Relaxed structures from a DFT study of the reaction O-H* + O-SnI3* → (O)2SnI2* + HI (later ligand exchange; following O-H* + SnI4 → O-SnI3* + HI; the grafted Sn is bonded to one O of the surface) on amorphous SiO2 with 4.1 OH per nm²

They can include metastable forms, forms that only their symmetry keeps from distorting, and reference structures, such as a clean host or a free molecule. Many lattices were held, and may come from another functional. Learned potentials proposed many of the starting structures, and made any amorphous part.

A slab (11 H, 3 I, 60 O, 29 Si and 1 Sn atoms), relaxed in r2SCAN+rVV10 with the first 34 atoms held:
104
Lattice="12.0481 0 0 -0.1842 12.0409 0 0 0 25" pbc="T T F"
H 6.495 8.504 6
H 1.397 2.37 6.221
H 5.891 4.253 6.189
H 11.44 11.547 6.235
O 0.269 11.591 6.618
O 0.771 2.226 6.933
O 8.161 3.645 7.092
H 10.633 4.226 7.212
Si 6.606 3.958 7.436
Si 6.571 8.685 7.449
Si 0.771 0.764 7.654
O 7.192 10.182 7.744
H 2.94 4.14 7.884
Si 9.444 3.98 8.027
O 5.941 2.668 8.148
O 7.549 7.546 8.092
O 5.076 8.57 8.086
O 2.237 0.405 8.21
O 6.488 5.182 8.481
O 9.145 0.083 8.704
O 11.695 0.874 8.784
O 9.067 5.368 8.81
O 3.884 10.753 8.875
O 9.703 2.679 8.951
Si 7.654 6.183 8.968
Si 7.948 10.878 9.001
Si 3.326 0.06 9.347
Si 10.2 1.178 9.301
Si 4.285 9.267 9.312
O 8.806 9.659 9.647
O 2.968 8.441 9.835
O 6.863 11.426 10.101
O 5.329 9.28 10.562
O 2.308 11.819 10.685
Si 3.01 4.289 9.331
O 2.994 5.885 9.469
O 4.472 1.164 9.661
Si 5.367 2.516 9.67
O 4.383 3.748 9.991
O 1.803 3.572 10.147
O 7.316 6.419 10.535
Si 2.847 7.022 10.575
O 6.533 2.623 10.809
O 10.348 1.087 10.903
Si 9.2 9.468 11.212
O 1.402 6.808 11.286
O 10.692 9.981 11.481
O 11.731 3.263 11.566
O 4.133 7.027 11.578
Si 1.299 3.305 11.667
O 9.001 7.955 11.713
Si 7.109 11.486 11.705
O 9.048 3.172 11.786
Si 10.454 2.345 11.93
Si 4.959 8.401 11.91
O 7.962 0.858 12.047
Si 7.61 2.432 12.013
Si 7.652 7.082 11.964
Si 2.013 0.281 12.143
O 8.183 10.357 12.103
O 1.96 1.916 12.228
O 0.336 11.783 12.367
O 6.405 7.998 12.493
O 1.699 4.58 12.622
Si 1.178 6.124 12.745
O 5.864 11.315 12.723
O 3.962 9.258 12.846
Si 11.431 10.565 12.794
O 7.935 6.044 13.165
O 11.713 6.144 13.347
O 0.246 9.311 13.342
O 2.769 11.63 13.275
O 10.723 1.802 13.42
O 7.124 2.765 13.521
O 1.968 7.163 13.731
O 10.351 11.2 13.844
Si 3.374 10.278 13.957
Si 1.179 8.459 14.363
Si 5.957 11.276 14.376
Si 10.293 0.655 14.48
H 8.02 10.401 14.478
Si 8.247 6.456 14.719
O 9.71 7.184 14.735
O 8.746 0.956 14.828
Si 11.206 6.611 14.84
O 6.222 0.731 14.944
Si 7.377 1.859 14.873
O 2.288 9.5 14.886
O 7.141 10.265 14.856
O 4.579 10.673 14.94
H 7.033 8.328 15.137
O 7.121 7.39 15.371
O 0.149 7.778 15.421
O 8.374 5.1 15.617
O 11.225 0.685 15.796
O 11.195 5.338 15.847
I 2.204 3.102 15.907
H 9.284 4.937 15.919
H 7.543 3.706 16.065
O 7.29 2.767 16.183
H 10.993 1.278 16.52
Sn 0.377 4.541 17.176
I 10.631 3.059 18.506
I 1.411 6.467 18.68

A slab (11 H, 3 I, 60 O, 29 Si and 1 Sn atoms), relaxed in r2SCAN+rVV10 with the first 34 atoms held:
104
Lattice="12.0481 0 0 -0.1842 12.0409 0 0 0 25" pbc="T T F"
H 6.495 8.504 6
H 1.397 2.37 6.221
H 5.891 4.253 6.189
H 11.44 11.547 6.235
O 0.269 11.591 6.618
O 0.771 2.226 6.933
O 8.161 3.645 7.092
H 10.633 4.226 7.212
Si 6.606 3.958 7.436
Si 6.571 8.685 7.449
Si 0.771 0.764 7.654
O 7.192 10.182 7.744
H 2.94 4.14 7.884
Si 9.444 3.98 8.027
O 5.941 2.668 8.148
O 7.549 7.546 8.092
O 5.076 8.57 8.086
O 2.237 0.405 8.21
O 6.488 5.182 8.481
O 9.145 0.083 8.704
O 11.695 0.874 8.784
O 9.067 5.368 8.81
O 3.884 10.753 8.875
O 9.703 2.679 8.951
Si 7.654 6.183 8.968
Si 7.948 10.878 9.001
Si 3.326 0.06 9.347
Si 10.2 1.178 9.301
Si 4.285 9.267 9.312
O 8.806 9.659 9.647
O 2.968 8.441 9.835
O 6.863 11.426 10.101
O 5.329 9.28 10.562
O 2.308 11.819 10.685
Si 3.011 4.291 9.329
O 2.992 5.886 9.468
O 4.471 1.165 9.663
Si 5.366 2.517 9.671
O 4.383 3.75 9.989
O 1.803 3.572 10.144
O 7.316 6.42 10.535
Si 2.846 7.022 10.575
O 6.528 2.627 10.813
O 10.355 1.093 10.902
Si 9.197 9.471 11.215
O 1.402 6.806 11.287
O 10.687 9.992 11.49
O 11.732 3.273 11.563
O 4.132 7.027 11.578
Si 1.3 3.309 11.665
O 9.001 7.957 11.712
Si 7.11 11.489 11.706
O 9.046 3.178 11.778
Si 10.453 2.356 11.921
Si 4.959 8.4 11.91
O 7.969 0.86 12.031
Si 7.612 2.433 12.012
Si 7.653 7.082 11.964
Si 2.013 0.283 12.14
O 8.181 10.358 12.105
O 1.957 1.917 12.224
O 0.337 11.788 12.377
O 6.405 7.997 12.493
O 1.708 4.579 12.622
Si 1.182 6.123 12.747
O 5.867 11.324 12.729
O 3.96 9.261 12.842
Si 11.43 10.569 12.802
O 7.938 6.043 13.163
O 0.246 9.312 13.342
O 2.767 11.634 13.277
O 10.721 1.814 13.412
O 11.721 6.135 13.353
O 7.136 2.754 13.525
O 1.972 7.165 13.73
O 10.372 11.212 13.871
Si 3.372 10.278 13.954
Si 1.177 8.457 14.363
Si 5.956 11.279 14.383
Si 10.294 0.68 14.483
H 8.028 10.442 14.563
Si 8.252 6.45 14.72
O 9.717 7.173 14.736
O 8.736 0.913 14.81
Si 11.213 6.599 14.848
Si 7.387 1.846 14.88
O 2.282 9.506 14.883
O 7.13 10.26 14.869
O 4.574 10.673 14.938
O 6.217 0.732 14.955
H 7.042 8.325 15.136
O 7.127 7.386 15.369
O 0.148 7.778 15.421
O 8.378 5.093 15.614
H 0.019 1.015 15.825
O 11.118 0.857 15.86
I 2.054 2.915 15.866
H 9.287 4.928 15.919
O 11.204 5.326 15.852
H 7.568 3.695 16.068
O 7.317 2.756 16.187
Sn 0.344 4.494 17.202
I 1.688 6.393 18.485
I 10.599 3.21 18.666

A slab (11 H, 3 I, 60 O, 29 Si and 1 Sn atoms), relaxed in r2SCAN+rVV10 with the first 34 atoms held:
104
Lattice="12.0481 0 0 -0.1842 12.0409 0 0 0 25" pbc="T T F"
H 6.495 8.504 6
H 1.397 2.37 6.221
H 5.891 4.253 6.189
H 11.44 11.547 6.236
O 0.269 11.591 6.618
O 0.771 2.226 6.933
O 8.161 3.645 7.092
H 10.633 4.226 7.212
Si 6.606 3.958 7.436
Si 6.571 8.685 7.449
Si 0.771 0.764 7.654
O 7.192 10.182 7.744
H 2.94 4.14 7.884
Si 9.444 3.98 8.027
O 5.941 2.668 8.148
O 7.549 7.546 8.092
O 5.076 8.57 8.086
O 2.237 0.405 8.21
O 6.488 5.182 8.481
O 9.145 0.083 8.704
O 11.695 0.874 8.784
O 9.067 5.368 8.81
O 3.884 10.753 8.875
O 9.703 2.679 8.951
Si 7.654 6.183 8.968
Si 7.948 10.878 9.001
Si 3.326 0.06 9.347
Si 10.2 1.178 9.301
Si 4.285 9.267 9.312
O 8.806 9.659 9.647
O 2.968 8.441 9.835
O 6.863 11.426 10.101
O 5.329 9.28 10.562
O 2.308 11.819 10.685
Si 3.02 4.287 9.322
O 3.028 5.884 9.454
O 4.474 1.162 9.661
Si 5.365 2.514 9.665
O 4.384 3.744 9.995
O 1.807 3.56 10.118
O 7.338 6.415 10.545
Si 2.857 7.016 10.559
O 6.536 2.632 10.791
O 10.362 1.097 10.901
O 1.401 6.784 11.235
Si 9.17 9.487 11.224
O 10.648 10.034 11.496
Si 1.316 3.293 11.641
O 11.749 3.273 11.55
O 4.125 7.033 11.584
O 9.06 3.203 11.724
O 9.013 7.968 11.715
Si 7.092 11.51 11.711
Si 10.459 2.373 11.902
Si 4.972 8.394 11.918
O 7.985 0.876 12.008
Si 7.636 2.449 11.968
Si 7.686 7.071 11.98
Si 1.986 0.274 12.13
O 8.125 10.348 12.111
O 1.964 1.909 12.217
O 0.3 11.805 12.342
O 6.405 7.95 12.512
O 1.757 4.562 12.584
Si 1.181 6.091 12.685
O 5.836 11.425 12.739
Si 11.411 10.586 12.804
O 4.015 9.256 12.893
O 8.025 6.041 13.176
O 11.716 6.042 13.267
O 0.211 9.317 13.332
O 2.704 11.586 13.258
O 10.68 1.854 13.407
O 7.177 2.8 13.481
O 1.927 7.147 13.689
O 10.385 11.229 13.897
Si 3.325 10.261 13.963
Si 1.098 8.411 14.343
Si 5.872 11.414 14.396
Si 10.3 0.695 14.468
Si 8.349 6.435 14.738
O 8.718 0.881 14.768
Si 7.435 1.899 14.829
H 7.946 10.717 14.841
Si 11.441 6.211 14.888
H 7.5 8.606 14.88
O 2.239 9.444 14.866
O 7.034 10.415 14.935
O 4.486 10.8 14.941
O 6.187 0.874 14.969
O 8.261 8.017 14.993
I 3.981 4.174 15.137
O 9.871 6.045 15.118
O 0.04 7.667 15.338
O 0.094 5.015 15.733
O 7.407 5.517 15.693
O 11.21 0.826 15.794
H 7.737 3.82 15.905
H 1.033 5.087 15.93
O 7.577 2.873 16.096
H 11.239 1.675 16.243
Sn 5.682 5.558 16.662
I 4.928 8.094 16.848
I 6.138 4.483 19.047

A slab (11 H, 3 I, 60 O, 29 Si and 1 Sn atoms), relaxed in r2SCAN+rVV10 with the first 34 atoms held:
104
Lattice="12.0481 0 0 -0.1842 12.0409 0 0 0 25" pbc="T T F"
H 6.495 8.504 6
H 1.397 2.37 6.221
H 5.891 4.253 6.189
H 11.44 11.547 6.236
O 0.269 11.59 6.618
O 0.771 2.226 6.933
O 8.161 3.645 7.092
H 10.634 4.226 7.212
Si 6.606 3.958 7.436
Si 6.571 8.685 7.449
Si 0.771 0.764 7.654
O 7.192 10.182 7.744
H 2.94 4.14 7.884
Si 9.444 3.98 8.027
O 5.941 2.668 8.148
O 7.549 7.546 8.092
O 5.076 8.57 8.086
O 2.237 0.405 8.21
O 6.488 5.182 8.481
O 9.145 0.083 8.704
O 11.695 0.874 8.784
O 9.067 5.368 8.81
O 3.884 10.753 8.875
O 9.703 2.679 8.951
Si 7.654 6.183 8.968
Si 7.948 10.878 9
Si 3.326 0.06 9.346
Si 10.2 1.178 9.301
Si 4.285 9.267 9.312
O 8.806 9.659 9.647
O 2.968 8.441 9.835
O 6.863 11.426 10.101
O 5.329 9.28 10.562
O 2.308 11.819 10.685
Si 3.009 4.29 9.331
O 2.993 5.886 9.47
O 4.473 1.164 9.662
Si 5.366 2.517 9.671
O 4.381 3.748 9.991
O 1.801 3.574 10.148
O 7.316 6.419 10.535
Si 2.847 7.022 10.577
O 6.532 2.627 10.81
O 10.351 1.088 10.903
Si 9.201 9.469 11.212
O 1.404 6.807 11.29
O 10.694 9.981 11.48
O 11.731 3.264 11.568
O 4.135 7.028 11.578
Si 1.299 3.305 11.668
O 9.001 7.956 11.712
Si 7.111 11.488 11.705
O 9.05 3.174 11.789
Si 10.455 2.345 11.93
Si 4.96 8.402 11.911
O 7.965 0.86 12.04
Si 7.612 2.434 12.011
Si 7.653 7.083 11.963
Si 2.015 0.283 12.143
O 8.186 10.36 12.103
O 1.962 1.917 12.227
O 0.338 11.785 12.366
O 6.406 8 12.492
O 1.701 4.578 12.625
Si 1.18 6.123 12.75
O 5.868 11.322 12.728
O 3.964 9.261 12.846
Si 11.439 10.562 12.79
O 7.934 6.046 13.165
O 0.259 9.308 13.33
O 2.771 11.631 13.274
O 10.723 1.797 13.419
O 11.715 6.143 13.352
O 7.129 2.762 13.522
O 1.972 7.16 13.736
O 10.366 11.193 13.85
Si 3.375 10.281 13.958
Si 1.184 8.46 14.362
Si 5.958 11.28 14.38
Si 10.298 0.648 14.478
H 8.024 10.415 14.506
Si 8.246 6.462 14.719
O 9.708 7.193 14.729
O 8.745 0.932 14.812
Si 11.204 6.62 14.841
Si 7.389 1.852 14.872
O 2.288 9.504 14.887
O 7.139 10.266 14.863
O 4.579 10.678 14.941
O 6.223 0.735 14.951
H 7.031 8.332 15.135
O 7.119 7.395 15.37
O 0.147 7.788 15.419
O 8.377 5.109 15.619
O 11.22 0.695 15.802
H 9.287 4.951 15.923
O 11.187 5.354 15.857
I 2.207 3.156 15.972
H 7.572 3.703 16.06
O 7.335 2.76 16.184
H 10.975 1.289 16.521
Sn 0.354 4.585 17.216
I 10.594 3.1 18.522
I 1.366 6.53 18.711

A slab (11 H, 3 I, 60 O, 29 Si and 1 Sn atoms), relaxed in r2SCAN+rVV10 with the first 34 atoms held:
104
Lattice="12.0481 0 0 -0.1842 12.0409 0 0 0 25" pbc="T T F"
H 6.495 8.504 6
H 1.397 2.37 6.221
H 5.891 4.253 6.189
H 11.44 11.547 6.236
O 0.269 11.59 6.618
O 0.771 2.226 6.933
O 8.161 3.645 7.092
H 10.634 4.226 7.212
Si 6.606 3.958 7.436
Si 6.571 8.685 7.449
Si 0.771 0.764 7.654
O 7.192 10.182 7.744
H 2.94 4.14 7.884
Si 9.444 3.98 8.027
O 5.941 2.668 8.148
O 7.549 7.546 8.092
O 5.076 8.57 8.086
O 2.237 0.405 8.21
O 6.488 5.182 8.481
O 9.145 0.083 8.704
O 11.695 0.874 8.784
O 9.067 5.368 8.81
O 3.884 10.753 8.875
O 9.703 2.679 8.951
Si 7.654 6.183 8.968
Si 7.948 10.878 9
Si 3.326 0.06 9.346
Si 10.2 1.178 9.301
Si 4.285 9.267 9.312
O 8.806 9.659 9.647
O 2.968 8.441 9.835
O 6.863 11.426 10.101
O 5.329 9.28 10.562
O 2.308 11.819 10.685
Si 3.015 4.295 9.33
O 3.013 5.892 9.457
O 4.473 1.163 9.66
Si 5.364 2.515 9.669
O 4.387 3.749 9.991
O 1.809 3.59 10.156
O 7.324 6.421 10.536
Si 2.853 7.019 10.573
O 6.527 2.613 10.816
O 10.337 1.087 10.904
Si 9.202 9.467 11.212
O 1.411 6.787 11.28
O 10.688 9.998 11.482
O 11.734 3.263 11.552
O 4.139 7.024 11.575
Si 1.303 3.31 11.674
O 9.005 7.957 11.717
Si 7.106 11.482 11.701
O 9.041 3.175 11.766
Si 10.453 2.357 11.916
Si 4.963 8.398 11.911
Si 7.612 2.434 12.008
Si 7.659 7.077 11.971
Si 2.013 0.284 12.143
O 7.947 0.854 12.083
O 8.185 10.36 12.103
O 1.963 1.918 12.221
O 0.328 11.803 12.368
O 6.412 8.001 12.49
O 1.695 4.573 12.644
Si 1.174 6.121 12.748
O 5.85 11.293 12.702
Si 11.43 10.579 12.794
O 3.965 9.249 12.851
O 7.938 6.038 13.168
O 11.701 6.147 13.325
O 0.251 9.331 13.334
O 2.766 11.619 13.268
O 10.703 1.822 13.409
O 7.151 2.777 13.531
O 1.954 7.174 13.724
O 10.347 11.216 13.849
Si 3.366 10.27 13.957
Si 5.956 11.248 14.349
Si 1.163 8.463 14.364
H 8.009 10.343 14.374
Si 10.339 0.675 14.484
Si 8.24 6.435 14.739
Si 7.407 1.832 14.841
Si 11.207 6.584 14.831
O 9.708 7.153 14.756
O 7.157 10.258 14.825
O 6.259 0.708 14.903
O 8.807 1.006 14.922
O 2.281 9.499 14.889
O 4.579 10.673 14.935
H 7.053 8.349 15.097
O 7.125 7.417 15.354
O 0.118 7.795 15.408
H 7.756 4.416 15.745
O 8.411 5.132 15.661
O 11.333 0.703 15.753
O 11.368 5.303 15.807
O 7.233 2.828 16.114
H 11.266 1.434 16.377
H 7.748 2.639 16.907
Sn 11.125 5.263 17.745
I 10.068 2.858 18.396
I 9.62 7.263 18.631
I 1.556 5.296 18.724

A slab (11 H, 3 I, 60 O, 29 Si and 1 Sn atoms), relaxed in r2SCAN+rVV10 with the first 34 atoms held:
104
Lattice="12.0481 0 0 -0.1842 12.0409 0 0 0 25" pbc="T T F"
H 6.495 8.504 6
H 1.397 2.37 6.221
H 5.891 4.253 6.189
H 11.44 11.547 6.236
O 0.269 11.59 6.618
O 0.771 2.226 6.933
O 8.161 3.645 7.092
H 10.634 4.226 7.212
Si 6.606 3.958 7.436
Si 6.571 8.685 7.449
Si 0.771 0.764 7.654
O 7.192 10.182 7.744
H 2.94 4.14 7.884
Si 9.444 3.98 8.027
O 5.941 2.668 8.148
O 7.549 7.546 8.092
O 5.076 8.57 8.086
O 2.237 0.405 8.21
O 6.488 5.182 8.481
O 9.145 0.083 8.704
O 11.695 0.874 8.784
O 9.067 5.368 8.81
O 3.884 10.753 8.875
O 9.703 2.679 8.951
Si 7.654 6.183 8.968
Si 7.948 10.878 9
Si 3.326 0.06 9.346
Si 10.2 1.178 9.301
Si 4.285 9.267 9.312
O 8.806 9.659 9.647
O 2.968 8.441 9.835
O 6.863 11.426 10.101
O 5.329 9.28 10.562
O 2.308 11.819 10.685
Si 3.017 4.301 9.33
O 3.011 5.896 9.463
O 4.471 1.164 9.66
Si 5.36 2.517 9.662
O 4.389 3.754 9.989
O 1.815 3.593 10.156
O 7.329 6.399 10.546
Si 2.84 7.023 10.579
O 6.54 2.617 10.784
O 10.351 1.092 10.902
Si 9.194 9.468 11.217
O 1.396 6.789 11.281
O 11.74 3.281 11.536
O 10.678 9.996 11.5
O 4.124 7.034 11.586
O 9.058 3.19 11.736
Si 1.308 3.322 11.674
O 8.996 7.953 11.716
Si 7.111 11.493 11.702
Si 10.467 2.369 11.904
Si 4.957 8.403 11.913
O 7.973 0.864 12.049
Si 7.632 2.44 11.963
Si 7.653 7.074 11.974
Si 2.007 0.29 12.14
O 8.169 10.354 12.105
O 1.959 1.925 12.22
O 0.323 11.808 12.364
O 6.405 7.992 12.487
O 1.692 4.585 12.647
O 5.862 11.349 12.72
Si 1.167 6.133 12.759
Si 11.422 10.591 12.807
O 3.987 9.273 12.861
O 7.93 6.063 13.212
O 2.763 11.631 13.266
O 10.713 1.852 13.403
O 11.704 6.157 13.359
O 0.246 9.349 13.356
O 7.154 2.799 13.472
O 1.964 7.195 13.71
O 10.336 11.244 13.849
Si 3.372 10.291 13.962
Si 1.172 8.474 14.371
Si 5.953 11.305 14.368
Si 10.342 0.708 14.482
H 8.032 10.448 14.472
Si 8.25 6.576 14.737
O 9.709 7.278 14.719
Si 7.409 1.879 14.794
O 6.254 0.769 14.931
O 8.795 1.037 14.878
Si 11.189 6.623 14.857
O 2.295 9.509 14.889
O 7.154 10.318 14.855
O 4.578 10.717 14.939
H 7.06 8.469 15.152
O 7.121 7.521 15.359
O 0.145 7.795 15.418
O 11.317 0.729 15.756
H 7.814 4.496 15.781
O 8.417 5.29 15.765
O 11.146 5.356 15.838
O 7.281 2.985 15.977
H 11.387 1.508 16.327
H 7.31 2.763 16.921
Sn 10.015 5.15 17.474
I 11.765 3.232 18.327
I 10.188 7.614 18.51
I 7.892 4.197 18.992

A slab (11 H, 3 I, 60 O, 29 Si and 1 Sn atoms), relaxed in r2SCAN+rVV10 with the first 34 atoms held:
104
Lattice="12.0481 0 0 -0.1842 12.0409 0 0 0 25" pbc="T T F"
H 6.495 8.504 6
H 1.397 2.37 6.221
H 5.891 4.253 6.189
H 11.44 11.547 6.236
O 0.269 11.59 6.618
O 0.771 2.226 6.933
O 8.161 3.645 7.092
H 10.634 4.226 7.212
Si 6.606 3.958 7.436
Si 6.571 8.685 7.449
Si 0.771 0.764 7.654
O 7.192 10.182 7.744
H 2.94 4.14 7.884
Si 9.444 3.98 8.027
O 5.941 2.668 8.148
O 7.549 7.546 8.092
O 5.076 8.57 8.086
O 2.237 0.405 8.21
O 6.488 5.182 8.481
O 9.145 0.083 8.704
O 11.695 0.874 8.784
O 9.067 5.368 8.81
O 3.884 10.753 8.875
O 9.703 2.679 8.951
Si 7.654 6.183 8.968
Si 7.948 10.878 9
Si 3.326 0.06 9.346
Si 10.2 1.178 9.301
Si 4.285 9.267 9.312
O 8.806 9.659 9.647
O 2.968 8.441 9.835
O 6.863 11.426 10.101
O 5.329 9.28 10.562
O 2.308 11.819 10.685
Si 3.013 4.299 9.33
O 3.001 5.895 9.463
O 4.471 1.166 9.66
Si 5.363 2.518 9.668
O 4.385 3.753 9.987
O 1.808 3.595 10.157
O 7.331 6.41 10.543
Si 2.841 7.022 10.579
O 6.531 2.623 10.805
O 10.353 1.093 10.902
Si 9.201 9.474 11.214
O 1.401 6.788 11.293
O 10.69 9.998 11.482
O 11.737 3.277 11.557
O 4.128 7.031 11.582
Si 1.306 3.32 11.676
O 9.003 7.961 11.72
Si 7.114 11.494 11.702
O 9.051 3.188 11.751
Si 10.457 2.365 11.912
Si 4.957 8.402 11.91
O 7.97 0.866 12.043
Si 7.621 2.441 11.994
Si 7.657 7.083 11.97
Si 2.018 0.294 12.141
O 8.182 10.362 12.103
O 1.967 1.927 12.22
O 0.335 11.808 12.368
O 6.405 7.994 12.488
O 1.698 4.58 12.652
O 5.866 11.331 12.719
Si 1.185 6.128 12.771
Si 11.434 10.586 12.791
O 3.976 9.266 12.854
O 7.942 6.067 13.199
O 0.255 9.339 13.334
O 2.779 11.639 13.265
O 10.705 1.834 13.408
O 11.725 6.137 13.395
O 7.161 2.782 13.509
O 1.966 7.205 13.718
O 10.353 11.219 13.846
Si 3.382 10.294 13.956
Si 1.181 8.489 14.364
Si 5.963 11.302 14.369
Si 10.319 0.68 14.472
H 8.05 10.488 14.505
Si 8.235 6.538 14.737
O 9.716 7.229 14.763
O 6.242 0.757 14.932
O 8.772 0.964 14.853
Si 7.408 1.871 14.854
Si 11.221 6.636 14.876
O 2.294 9.528 14.887
O 7.165 10.307 14.851
O 4.593 10.69 14.937
H 7.106 8.504 15.091
I 4.436 5.073 15.317
O 7.132 7.555 15.323
H 5.302 6.447 15.355
O 0.15 7.827 15.426
O 8.278 5.248 15.736
O 11.292 0.72 15.759
O 11.232 5.403 15.93
H 7.327 3.766 15.953
O 7.347 2.812 16.149
H 11.201 1.453 16.377
Sn 9.696 5.157 17.127
I 10.012 2.871 18.416
I 9.366 7.205 18.775

A slab (10 H, 2 I, 60 O, 29 Si and 1 Sn atoms), relaxed in r2SCAN+rVV10 with the first 34 atoms held:
102
Lattice="12.0481 0 0 -0.1842 12.0409 0 0 0 25" pbc="T T F"
H 6.495 8.504 6
H 1.397 2.37 6.221
H 5.891 4.253 6.189
H 11.44 11.547 6.236
O 0.269 11.59 6.618
O 0.771 2.226 6.933
O 8.161 3.645 7.092
H 10.634 4.226 7.212
Si 6.606 3.958 7.436
Si 6.571 8.685 7.449
Si 0.771 0.764 7.654
O 7.192 10.182 7.744
H 2.94 4.14 7.884
Si 9.444 3.98 8.027
O 5.941 2.668 8.148
O 7.549 7.546 8.092
O 5.076 8.57 8.086
O 2.237 0.405 8.21
O 6.488 5.182 8.481
O 9.145 0.083 8.704
O 11.695 0.874 8.784
O 9.067 5.368 8.81
O 3.884 10.753 8.875
O 9.703 2.679 8.951
Si 7.654 6.183 8.968
Si 7.948 10.878 9
Si 3.326 0.06 9.346
Si 10.2 1.178 9.301
Si 4.285 9.267 9.312
O 8.806 9.659 9.647
O 2.968 8.441 9.835
O 6.863 11.426 10.101
O 5.329 9.28 10.562
O 2.308 11.819 10.685
Si 3.029 4.29 9.314
O 3.04 5.888 9.418
O 4.467 1.164 9.656
Si 5.359 2.514 9.663
O 4.39 3.751 9.992
O 1.82 3.556 10.106
O 7.324 6.413 10.538
Si 2.852 7.005 10.536
O 6.516 2.609 10.799
O 10.337 1.108 10.903
O 1.381 6.746 11.176
Si 9.166 9.494 11.243
O 11.722 3.309 11.459
Si 1.292 3.293 11.614
O 4.122 7.011 11.559
O 9.002 3.216 11.707
O 8.988 7.97 11.718
O 10.608 10.059 11.661
Si 7.072 11.504 11.709
Si 10.425 2.43 11.845
Si 4.948 8.385 11.903
Si 7.591 2.447 11.998
Si 7.651 7.079 11.968
Si 1.994 0.254 12.147
O 7.943 0.871 12.063
O 8.115 10.355 12.117
O 1.906 1.893 12.2
O 0.33 11.745 12.417
O 6.389 7.974 12.492
O 1.718 4.558 12.571
Si 1.161 6.097 12.648
O 5.809 11.341 12.707
O 3.954 9.232 12.845
Si 11.366 10.633 12.975
O 7.949 6.049 13.174
O 11.7 6.047 13.242
O 2.741 11.584 13.276
O 10.682 1.979 13.359
O 7.102 2.816 13.496
O 1.913 7.199 13.584
O 0.048 9.328 13.606
Si 3.335 10.225 13.963
O 10.424 11.434 14.07
Si 1.105 8.372 14.402
Si 5.902 11.302 14.361
Si 10.299 0.947 14.537
Si 8.259 6.449 14.733
H 8.016 10.618 14.661
Si 11.246 6.326 14.798
O 9.788 7.003 14.799
O 6.177 0.765 14.902
O 8.722 1.097 14.857
Si 7.303 1.922 14.866
O 2.252 9.416 14.875
O 7.115 10.335 14.86
O 4.543 10.659 14.932
H 7.127 8.41 15.077
O 7.207 7.482 15.35
O 0.219 7.456 15.432
O 11.156 4.901 15.585
O 8.238 5.105 15.661
O 11.179 1.462 15.796
I 2.461 3.143 15.837
H 9.132 4.881 15.963
H 7.359 3.756 16.085
O 7.094 2.817 16.17
Sn 11.919 3.214 16.346
I 11.097 3.425 18.852

A slab (10 H, 2 I, 60 O, 29 Si and 1 Sn atoms), relaxed in r2SCAN+rVV10 with the first 34 atoms held:
102
Lattice="12.0481 0 0 -0.1842 12.0409 0 0 0 25" pbc="T T F"
H 6.495 8.504 6
H 1.397 2.37 6.221
H 5.891 4.253 6.189
H 11.44 11.547 6.236
O 0.269 11.59 6.618
O 0.771 2.226 6.933
O 8.161 3.645 7.092
H 10.634 4.226 7.212
Si 6.606 3.958 7.436
Si 6.571 8.685 7.449
Si 0.771 0.764 7.654
O 7.192 10.182 7.744
H 2.94 4.14 7.884
Si 9.444 3.98 8.027
O 5.941 2.668 8.148
O 7.549 7.546 8.092
O 5.076 8.57 8.086
O 2.237 0.405 8.21
O 6.488 5.182 8.481
O 9.145 0.083 8.704
O 11.695 0.874 8.784
O 9.067 5.368 8.81
O 3.884 10.753 8.875
O 9.703 2.679 8.951
Si 7.654 6.183 8.968
Si 7.948 10.878 9
Si 3.326 0.06 9.346
Si 10.2 1.178 9.301
Si 4.285 9.267 9.312
O 8.806 9.659 9.647
O 2.968 8.441 9.835
O 6.863 11.426 10.101
O 5.329 9.28 10.562
O 2.308 11.819 10.685
Si 3.029 4.296 9.313
O 3.07 5.894 9.399
O 4.47 1.16 9.655
Si 5.355 2.512 9.661
O 4.385 3.745 9.994
O 1.812 3.587 10.115
O 7.323 6.43 10.531
Si 2.866 7 10.526
O 6.508 2.602 10.804
O 10.316 1.108 10.905
O 1.394 6.729 11.149
Si 9.17 9.491 11.24
O 11.713 3.296 11.458
Si 1.284 3.303 11.622
O 4.133 7.005 11.552
O 10.606 10.08 11.637
O 8.984 3.208 11.727
O 8.994 7.973 11.728
Si 7.068 11.494 11.707
Si 10.415 2.426 11.853
Si 4.957 8.377 11.902
Si 7.575 2.442 12.006
Si 7.662 7.068 11.973
Si 1.991 0.264 12.144
O 7.917 0.863 12.095
O 8.12 10.354 12.121
O 1.916 1.904 12.192
O 0.318 11.778 12.41
O 6.396 7.964 12.502
O 1.688 4.563 12.591
Si 1.141 6.109 12.629
O 5.802 11.298 12.695
O 3.953 9.221 12.842
Si 11.358 10.655 12.955
O 7.969 5.995 13.125
O 11.669 6.114 13.18
O 2.734 11.578 13.269
O 10.666 1.976 13.365
O 7.059 2.794 13.51
O 1.897 7.212 13.563
O 0.048 9.355 13.573
Si 3.317 10.212 13.953
O 10.397 11.438 14.047
Si 5.899 11.212 14.342
Si 1.08 8.38 14.378
H 7.955 10.332 14.408
Si 10.297 0.945 14.545
Si 8.285 6.214 14.726
Si 7.277 1.864 14.833
Si 11.266 6.297 14.772
O 9.769 6.869 14.829
O 7.094 10.226 14.832
O 6.195 0.675 14.898
O 8.727 1.142 14.909
O 2.232 9.415 14.866
O 4.524 10.632 14.933
H 7.053 8.079 15.162
O 7.18 7.158 15.426
O 0.179 7.49 15.401
O 8.414 4.806 15.481
O 11.459 4.868 15.482
O 11.192 1.427 15.8
I 2.491 2.892 15.931
H 7.667 4.33 15.873
O 6.943 2.801 16.126
Sn 11.933 3.182 16.349
H 6.635 2.353 16.917
I 11.074 3.441 18.841
